Simulation summary

## the reaction HCN* → CH* + N* on Ru(0001) precovered with 9.8 CH per nm², 1.02 nm² cell
harmonic transition-state theory on RPBE//rev-vdW-DF2 results
remark: any barrier to entering the layer is left out
log10(reaction probability per collision from the gas) at 300 °C, site blocking by the layer ignored: -7.1

## splitting of chemisorbed SiCl₄ into adsorbed SiCl₃ and a chlorine adatom on Si-terminated NbSi₂(101̄2)
r2SCAN+rVV10//rev-vdW-DF2 results
remark: the same calculation in rev-vdW-DF2 missed its lab check
forward barrier E_a,fwd, referenced to the adsorbed reactant: 0.53 eV
transition-state level on the energy profile, with the gas-phase reactant as zero: 0.12 eV